Sn2Si5C (P3m1); r²SCAN; volume per atom 20.9 A^3/atom
RuCsO3 (R-3m); SevenNet-l3i5 (machine-learned potential); arithmetic mean of the Voigt and Reuss shear moduli 13.07 GPa; E_VRH 34.69 GPa; ν_VRH 0.327; polycrystalline P-wave velocity 3.077 km s⁻¹; transverse wave speed c_T in a polycrystalline solid 1.561 km s⁻¹; Debye temperature Θ_D from the average sound velocity 200.8 K
AlHgCuTe3 (Cm); MACE-MPA-0 (machine-learned potential); volume per atom 31.1 A^3/atom
ordered Mg0.2Cd0.4Hg0.4Te (Imm2), ε_biax = +1.5% in the (001) plane; GW (G₀W₀@r2SCAN); calculated direct gap E_g,dir 0.939 eV